Simulation summary

[harmonic transition-state theory on RPBE//rev-vdW-DF2] elementary step *N2H4 → 2 *NH2 on Rh(111) in the presence of 3.0 preadsorbed CH2CHCH2 species per nm², A = 1.01 nm² (remark: any barrier to entering the layer is left out): log10 of the reaction probability per collision from the gas (300 °C, if the layer doesn't block it) = -9.0
[harmonic transition-state theory on RPBE//rev-vdW-DF2] reaction Ru(C6H6)(chd)* → Ru(cyclo[CCHCHCHCHCH])(chd)* + H* on Ru(0001) precovered with 7.5 NH per nm², 1.59 nm² cell, chd: 1,3-cyclohexadiene (remark: may be too fast, as any rise to the separated fragments isn't counted): log10 of the reaction probability per collision from the gas (300 °C, if the layer doesn't block it) = -20.3
[harmonic transition-state theory on rev-vdW-DF2] SiH3Cl* → SiH3* + Cl* on O-precovered, Si-terminated tetragonal MoSi2(112) (12.1 O/nm²), A = 1.24 nm² (remark: this method missed its lab check on clean surfaces' barriers; the layer has a lower arrangement that the search missed; the surface itself rearranges; may include a further rebuilding of the surface): log10 of the reaction probability per collision from the gas (300 °C, if the layer doesn't block it) = -9.7
[harmonic transition-state theory on rev-vdW-DF2] decomposition of surface-bound CO2 to surface-bound CO and O on Mo(110) already carrying 6.2 O adatoms per nm², A = 1.12 nm² (remark: this method missed its lab check on clean surfaces' barriers; the layer rearranges into a higher form than its reference, and a lower one may exist; any barrier to entering the layer is left out): log10 of the reaction probability per collision from the gas (300 °C, if the layer doesn't block it) = 0.0
[harmonic transition-state theory on r²SCAN+rVV10//rev-vdW-DF2] reaction Cu(hfac)2* → Cu(hfac)* + hfac* on Al-terminated θ-CuAl2(001) precovered with 0.5 hfac per nm², 1.83 nm² cell, hfac: hexafluoroacetylacetonate (remark: the same calculation in rev-vdW-DF2 missed its lab check on clean surfaces' barriers; the surface itself rearranges; no saddle was found on the path; may be too fast, as any rise to the separated fragments isn't counted): log10 of the reaction probability per collision from the gas (300 °C, if the layer doesn't block it) = 0.0